Computed values

Formula & System & Theory & Remark & Passivation reaction energy relative to Cl₂ molecules, with the Fermi level at In₀.₅Ga₀.₅As midgap (negative if exothermic) [eV] & Passivation energy using HCl, liberating 1/2 H₂, negative when exothermic, with E_F at gap centre of In₀.₅Ga₀.₅As [eV] \\
\hline
regular As-As bond with added Cl near the interface of Al₂O₃ on As-terminated In₀.₅Ga₀.₅As(001) & 1.2 Å into the In₀.₅Ga₀.₅As from its upper (001) interface with Al₂O₃, arsenic-terminated (interface 1) & HSE06 hybrid DFT & one site in one model; the passivant doesn't stay bonded at the defect; includes a wider rearrangement of the stack; not checked against measurements & -1.69 & -0.71 \\